Simulation summary

Compound  Space group  Case  Method  Remark  Result
SiC  #186  C_i at a pure-edge threading dislocation with b = 1/3⟨11-20⟩, 4H, Burgers vector b = 1/3⟨11-20⟩, dislocation line ∥ [0001], (1-100) glide plane, most stable core found, one defect every 10.1 Å along the dislocation  HSE06 on r2SCAN geometries  the same calculation in r2SCAN missed its lab check in Si; may not be converged with the cell's size; a better reconstructed core would probably bind less; may include the metastable core's own relaxation  binding energy to the dislocation (positive if they attract, Fermi level 0.97 eV above the valence band) 8.24 eV; binding energy to the dislocation (positive if they attract, Fermi level 1.89 eV above the valence band) 8.64 eV
Si  Fd-3m  interstitial W at the perfect 60° dislocation, Burgers vector 1/2⟨110⟩, line along ⟨110⟩, glide plane (111), core structure: glide set, with a 5/7 ring and its core atoms paired along the line, one defect per 15.4 Å of line  r2SCAN  this method missed its lab check; the clean dislocation would itself be charged  binding energy to the dislocation (positive if they attract, charge 0) 0.54 eV
GaAs  #216  Bi substituting for As at the As-core Lomer edge dislocation, Burgers vector 1/2⟨110⟩, line along ⟨110⟩, glide plane (001), core structure: 5/7 ring, one defect per 16.0 Å of line  r2SCAN  this method missed its lab check in Si; the crystal between the cell's cores is strongly sheared  binding energy to the dislocation (positive if they attract, Fermi level 0.24 eV above the valence band) 0.60 eV; binding energy to the dislocation (positive if they attract, Fermi level 0.37 eV above the valence band) 0.60 eV
InP  F-43m  Si on P's site at the In core of the 30° Shockley partial, Burgers vector 1/6⟨112⟩, line along ⟨110⟩, glide plane (111), core structure: glide set, with its core atoms paired along the line, one defect per 16.7 Å of line  r2SCAN  this method missed its lab check in Si  binding energy to the dislocation (positive if they attract, charge 0) 0.75 eV